First-principles data

CdZnSi2As4 [I-4] was studied in HSE, where its average volume per atom equals 22.8 Å3/atom.